Calculated properties

## baddeleyite-type HfO2, Mn_Hf defect, charge +1, spin 2, about C1 symmetry
DD-PBE0 on HSE06 geometries results
remark: the ground state is unsure
net spin on all the Hf atoms: -0.01 electrons
net spin on all the Mn atoms: 3.00 electrons
net spin on all the O atoms: 1.00 electrons